{"formula": "AlCo₃Mn₅Nb₃", "sg": "P3m1", "case": "neutral Nb on the Mn site (Nb_{Mn}) (next to 3 Co, 3 Mn and 6 Nb), supercell of 36 atoms", "xc": "PBEsol", "density of states within about 0.4 eV of the Fermi energy [states/eV per atom]": 1.171, "spin polarization near the Fermi level [%]": -1.60, "maximum atom-resolved spin moment [μB]": 0.494}
{"formula": "Zr₆N₅", "sg": "C2/m", "xc": "TASK", "density of states within about 0.4 eV of the Fermi energy [states/eV per atom]": 0.341}
{"formula": "CuAu₆Pd", "sg": "P4/mmm", "case": "neutral vacancy on the Au sublattice (V_{Au}) (next to 8 Au and 4 Pd), supercell of 32 atoms", "xc": "LDA", "density of states within about 0.4 eV of the Fermi energy [states/eV per atom]": 0.328}
{"formula": "MgAu5Ag2", "sg": "C2/m", "case": "neutral Ag-on-Mg antisite, 32-atom cell", "xc": "PBEsol", "density of states within about 0.4 eV of the Fermi energy [states/eV per atom]": 0.287}
{"formula": "Sc3PtC", "sg": "Imma", "case": "neutral Sc-on-Pt antisite, 30-atom cell", "xc": "r2SCAN+SOC", "density of states within about 0.4 eV of the Fermi energy [states/eV per atom]": 0.722}
{"formula": "L12 FeNi₃", "case": "Pb-for-Ni substitution (Pb_{Ni}), 1/24 substitution", "xc": "r²SCAN", "density of states within about 0.4 eV of the Fermi energy [states/eV per atom]": 0.704, "spin polarization near the Fermi level [%]": -60.53, "maximum atom-resolved spin moment [μB]": 3.159}
{"formula": "Cu2FeSnS4", "sg": "P-42m", "xc": "PBEsol", "density of states within about 0.4 eV of the Fermi energy [states/eV per atom]": 0.401, "maximum atom-resolved spin moment [μB]": 3.047}
{"formula": "Zn₈PtCa₃", "sg": "R3̄m", "case": "In-for-Zn substitution (In_{Zn}) (6-fold site), 1/32 substitution", "xc": "vdW-DF-cx", "density of states within about 0.4 eV of the Fermi energy [states/eV per atom]": 0.407}
{"formula": "MgCu2-type Al₂Tb", "case": "Y-for-Tb substitution (Y_{Tb}), 25% Y-doped", "xc": "r²SCAN", "remark": "doubtful: the cells may be in different spin or electronic states, so their differences needn't come from the stated change", "density of states within about 0.4 eV of the Fermi energy [states/eV per atom]": 0.898, "spin polarization near the Fermi level [%]": -55.49}
{"formula": "Ru₆Hf₂C", "sg": "Fm3̄m", "case": "B-for-C substitution (B_{C}), 1/4 substitution", "xc": "r²SCAN", "density of states within about 0.4 eV of the Fermi energy [states/eV per atom]": 0.945}
{"formula": "SnNi₂Nb", "sg": "Fm3̄m", "case": "neutral Sn on the Nb site (Sn_{Nb}), supercell of 32 atoms", "xc": "PBEsol", "remark": "doubtful", "density of states within about 0.4 eV of the Fermi energy [states/eV per atom]": 0.641}
{"formula": "Ti₃NbO₈", "sg": "Cm", "case": "F-for-O substitution (F_{O}) (site 3 of 8), 1/24 substitution", "xc": "PBEsol", "density of states within about 0.4 eV of the Fermi energy [states/eV per atom]": 0.594}